Simulation summary

With PBEsol, we obtain for the (0001) surface of Mn2Bi3 (R-3c) (8.7 Å film) a γ_surf of 0.94 J/m2.